When intermetallic Zr5CuBi3 (No. 193) (at the r2SCAN equilibrium geometry) is calculated with LAK + Boltzmann transport with a constant mean free path (remark: not checked against measurements), the transverse orbital magnetoresistance Δρ/ρ (averaged over three axes, with field times mean free path at 100 T nm) is 3.1 %, the transverse orbital magnetoresistance Δρ/ρ (averaged over three axes, with field times mean free path at 1000 T nm) is 60 %, the longitudinal orbital magnetoresistance Δρ/ρ (averaged over three axes, with field times mean free path at 100 T nm) is 1.5 % and the longitudinal orbital magnetoresistance Δρ/ρ (averaged over three axes, with field times mean free path at 1000 T nm) is 20 %.
We ran B3LYP-D4/C-PCM on the intermediate in the aqueous cleavage of the Si-O bond of Si(OSiH3)F2-OSiH3 (a cluster model of SiO2) by OH⁻ (3 further explicit waters, etchant at 1 mol/L, associative path; at this point: adduct) and found that its Si-O distance (bond to the leaving group) is 1.664 Å.
When the gas-phase dissociative ionization e⁻ + GeCp(OH) → Ge(OH) + Cp⁺ + 2 e⁻ is calculated with ωB97M-V//ωB97X-D3(BJ) (remark: not checked against measurements), the thermochemical threshold energy at 0 K is 11.09 eV.
We ran r²SCAN on ZB AlN containing 4.17% magnesium and 4.17% silicon (cation basis) (no applied stress, one SQS realization with cell contents Al44Mg2Si2N48) (remark: not checked against measurements) and found that its energy relative to the wurtzite phase is 56.5 meV per formula unit.
When the homogeneous gas reaction in which Zn(CH3)2 and Si2H6 swap ligands to yield ZnH(CH3) and CH3SiH2SiH3 is calculated with PW6B95-D3(BJ)//ωB97X-D3(BJ) (remark: not checked against measurements), the activation enthalpy at 298 K (from separated reactants, singlet path) is 130.9 kJ/mol.
When the reaction Ti-O + H2O → Ti-OH + H-O of one molecule with one Ti-O bond in vitreous SrTiO3 (at one 1.87 Å bond picked as typical, with the attacked Ti bonded to 4 O, and the leaving O to 2 Ti and 2 Sr at angles of 89°, 91° and 136° to the bond, at the transition state) is calculated with r2SCAN+rVV10 (remark: a learned potential made the glass; other bonds change too; leaves out any barrier to the bond's final parting; a higher saddle may lie on the way), the Bader charge of the attacked Ti is 2.14 e, the Bader charge of the leaving O is -1.32 e, the Bader charge of the molecule's O is -1.39 e and the Bader charge of the transferred H is 0.62 e.
We ran PBE0-D3(BJ) on the gas-phase reaction Hf(MeCp)(OiPr)3 → Hf(MeCp)(OH)(OiPr)2 + propene and found that its magnitude of the transition state's imaginary frequency is 1874 cm-1, its C-H distance in the transition state (breaking bond) is 1.327 Å, its O-C distance in the transition state (breaking bond) is 1.994 Å and its O-H distance in the transition state (forming bond) is 1.322 Å.
We ran TASK on a Ga vacancy near the interface of amorphous SiO2 on amorphous InGaZnO4 (model 2) (d_int = 2.4 Å (in a-InGaZnO4, from interface #1)) (remark: one site in one model; a metastable level in HSE06; the glass itself may hold the carrier; the defect moves or rebonds away from this site; includes a wider rearrangement of the stack; the same calculation in HSE06 missed its lab check) and found that its transition level above valence band of amorphous InGaZnO4 (+1/0) is 1.57 eV, its transition level above valence band of amorphous InGaZnO4 (0/-1) is 0.87 eV and its transition level above valence band of amorphous InGaZnO4 (-2/-3) is 0.92 eV.
When the second intermediate in the aqueous cleavage of the Si-Si bond of Si(OH)3-SiH3 (a cluster model of silicon) by F⁻ (6 further explicit waters, etchant at 1 mol/L, associative path; at this point: with the bond broken and a new group on the center) is calculated with ωB97M-V/SMD//B3LYP-D4, the intrinsic atomic orbital charge on the central Si is 1.98 e, the intrinsic atomic orbital charge on the leaving Si is -0.23 e and the Si-F Wiberg bond order (new bond) is 0.61.
We ran rev-vdW-DF2 on the reaction Co(acac)* → Co(CH3C(O)CHC(CH2)O)* + H* on Co/Si-terminated CoSi(100) (acac: acetylacetonate) (remark: this method puts whole depositions too far uphill) and found that its reaction energy (each species adsorbed separately) is 0.19 eV.
We ran r²SCAN on a Zn atom (bonded to 3 O; to 4 O without the defect; 1.61 Å from the defect) at an O vacancy (charge 0; the missing O was bonded to 1 In and 3 Zn; nearest metals Zn at 1.6 Å, Zn at 1.8 Å, In at 1.9 Å, Zn at 2.5 Å and Ga at 3.3 Å) in amorphous InGaZnO4 (remark: not checked against measurements; a learned potential made the glass; with the core hole its sign may differ) and found that its initial-state Zn 1s binding-energy shift (relative to its element's mean in the defect-free film) is 0.60 eV and its initial-state Zn 1s binding-energy shift (relative to the same atom without the defect) is 1.03 eV.
When interstitial Na in amorphous SrTiO3 (EF = (E_VBM + E_CBM)/2) is calculated with r²SCAN (remark: not checked against measurements; a learned potential made the glass), the most stable charge state is 1 e.
We ran rev-vdW-DF2 on the elementary step cyclo[CH(O)CH2CH2CHCHCH2CH2CH]* + O* -> cyclo[CCH2CH2CH(O)CHCH2CH2CH]* + OH* on the Rh(211) surface and found that its C-H distance in the transition state (breaking bond) is 1.41 Å, its H-O distance in the transition state (forming bond) is 1.25 Å, its magnitude of the transition state's imaginary frequency (rigid slab) is 1622 cm-1, its net Bader charge on the adsorbate in the transition state is -1.08 e and its zero-point correction to the forward barrier is -0.18 eV.
When the •Ge≡Ge3 defect near the GeO2/Ge(111) interface (1.0 Å deep in Ge, measured from interface 1) is calculated with r²SCAN (remark: one site in one model; one charge is only metastable; the same calculation in HSE06 failed its lab check on Si and SiC), the transition level above valence band of Ge (+1/0) is -0.42 eV and the transition level above valence band of Ge (0/-1) is -0.06 eV.
We ran r2SCAN+rVV10 on the reaction O-H* + PCl3 → O-PCl2* + HCl on amorphous SiO2 with 4.1 OH per nm² (1.45 nm² cell) (remark: one patch of a glass that a learned potential made; the slab has a lower form) and found that its length of the new P-O bond in the product is 1.63 Å and its length of the new H-O bond in the product is 0.96 Å.
When 2H-WS2:Cl (P63/mmc, 6.25% S-site substitution, [Cl] = 2.3×10²¹ cm⁻³) (neutral dopants periodically arranged in the layered bulk, cell fixed to the undoped r2SCAN+rVV10 one, spin-orbit interaction omitted) is calculated with r2SCAN on r2SCAN+rVV10 geometries (remark: not checked against measurements), the shift of the valence band edge on doping (aligned at the host's cores) is -0.071 eV, the spectral weight kept by the valence band edge is 97 %, the share of the valence band edge on Cl is 0.5 %, the shift of the conduction band edge on doping (aligned at the host's cores) is -0.217 eV, the spectral weight kept by the conduction band edge is 82 % and the share of the conduction band edge on Cl is 4.3 %.
When the N–H complex (N_Si–H_i) in Si (0 charge state, C_3v configuration) is calculated with r²SCAN, the bond length H-Si (at the defect, 64-site cell, one k-point) is 1.473 Å, the mean distance from N to 3 Si neighbours (for the defect's N, 64-site cell, one k-point) is 1.844 Å and the net spin moment is 0 μB.
When Si-site As at the (111) twin boundary in NiSi (MnP structure type) (Γ = 1/1.14 atoms/nm²) is calculated with r²SCAN (remark: not checked against measurements; the cut leaves faces that lie above the crystal's plain ones), the Rice-Wang change in the work of separation per solute atom (negative if embrittling) (solute left where the cleavage finds it) is -0.64 eV, the change in the work of separation per area (solute left where the cleavage finds it) is -0.09 J/m² and the free-surface segregation energy from a substitutional site in bulk NiSi (negative if bound) (solute left where the cleavage finds it) is -0.95 eV.
We ran LAK on r2SCAN geometries on P-substituted Si3Ge (P-4m2 host, 0.694% P occupancy of the Si sites, 2.5×10²⁰ dopants per cm³) (ordered alloy, periodic array of neutral dopants, site beside 4 Si, at the undoped r2SCAN lattice, site symmetry -42m, no spin-orbit coupling) (remark: the same calculation in HSE06 missed its lab check; another form is close in energy, and other methods may prefer it) and found that its theoretical change in the band gap (undoped host with as many electrons in jellium) is 0.002 eV.
When an O atom (bonded to 1 Ga and 2 Zn; 1.73 Å from the defect) at interstitial H (charge +1; as a hydroxyl; nearest metals Zn at 2.4 Å, Zn at 2.5 Å, Ga at 2.6 Å, In at 2.7 Å and In at 2.8 Å) in amorphous indium gallium zinc oxide with an atomic ratio of In:Ga:Zn = 4:2:3 is calculated with HSE06 on r2SCAN geometries (remark: such values missed their lab check; a learned potential made the glass), the quadrupole coupling C_Q of ¹⁷O is 4.95 MHz.
When the reaction MoO2Cl2 → MoOCl2* + O* at a full inhibitor layer of HCOOH (bound by HCOOH → CHO2* + ½ H2; 7.2 per nm²) on bare molybdenum(110) (A = 1.54 nm², P = 10 Pa) is calculated with transition-state theory on r2SCAN+rVV10 (remark: not checked against measurements; from a constrained structure, not a true saddle; with estimated vibrations), the log10 of the reverse rate constant in s⁻¹ (400 °C) is 9.5.
When wurtzite-structure Zn0.67Mg0.33O with 8.33% of its cation sites occupied by Ca (no applied stress, one SQS realization with cell contents Zn28Mg16Ca4O48) is calculated with HSE06 (remark: the same calculation in r2SCAN+rVV10 missed its lab check), the optical permittivity perpendicular to c is 3.29 and the optical permittivity along c is 3.33.
When the reaction HfCp2Me2 → Hf(C5H5)2Me* + Me* (HfCp2Me2 = bis(cyclopentadienyl)dimethylhafnium) on a-Ta2O5 (4.7 OH/nm²) (A = 1.27 nm², P = 10 Pa) is calculated with transition-state theory on ωB97M-V//r2SCAN+rVV10 (remark: r2SCAN+rVV10 missed its lab check on sticking probabilities; one patch of a glass that a learned potential made; the product can fall back, so it assumes a further step that takes 1 s; the slab has a lower form; with estimated vibrations), the log10 of the net rate per site in s⁻¹, ignoring competing reactions (150 °C) is 2.8, the log10 of the net rate per site in s⁻¹, ignoring competing reactions (250 °C) is 0.7, the log10 of the net rate per site in s⁻¹, ignoring competing reactions (350 °C) is -1.8 and the log10 of the net rate per site in s⁻¹, ignoring competing reactions (450 °C) is -3.7.
When an isolated neutral La–Hg atom pair (most stable electronic state found) is calculated with scalar-relativistic r2SCAN, the energy of the next electron configuration found above the lowest (1.2 Å apart) is 0.44 eV, the energy of the next electron configuration found above the lowest (1.3 Å apart) is 0.46 eV, the energy of the next electron configuration found above the lowest (1.4 Å apart) is 0.37 eV, the energy of the next electron configuration found above the lowest (1.5 Å apart) is 0.20 eV, the energy of the next electron configuration found above the lowest (1.6 Å apart) is 0.01 eV and the energy of the next electron configuration found above the lowest (1.8 Å apart) is 0.17 eV.